First-principles data

Crystal & Space group & Case & Functional & Nearest-neighbour Pt–O distance, charge state +2 [angstrom] & off-center displacement of Pt (charge state +2) [angstrom] & Nearest-neighbour Pt–O distance, charge state +1 [angstrom] & off-center displacement of Pt (charge state +1) [angstrom] & Nearest-neighbour Pt–O distance, charge state 0 [angstrom] & off-center displacement of Pt (charge state 0) [angstrom] \\
\hline
ZrHfO₄ & P-1 & Pt_Zr defect, an ordered alloy & DFT-HSE06 & 1.92 & 0.27 & 1.91 & 0.31 & 1.95 & 0.29 \\